Calculated properties

r²SCAN+U shifted to the HSE06 gap gives CaMgCoF<sub>6</sub> (P-31c, trigonal) an E<sub>onset</sub> (direct absorption, α = 1/μm) of 7.78 eV, a calculated optical absorption onset relative to E<sub>g</sub> of 2.53 eV, an E<sub>onset</sub> (direct absorption, α = 10/μm) of 8.96 eV, an α<sub>direct</sub> at λ = 589 nm of 0.00 per μm and an ideal PCE at 0.5 μm absorber thickness (direct transitions only) of 0.0 %.
r²SCAN shifted to the HSE06 gap gives Ba4MgTa10O30 (Imm2) an E<sub>onset</sub> (direct absorption, α = 1/μm) of 4.65 eV, a calculated optical absorption onset relative to E<sub>g</sub> of 0.57 eV, an E<sub>onset</sub> (direct absorption, α = 10/μm) of 4.95 eV, an α<sub>direct</sub> at λ = 589 nm of 0.00 per μm and an ideal PCE at 0.5 μm absorber thickness (direct transitions only) of 0.0 %.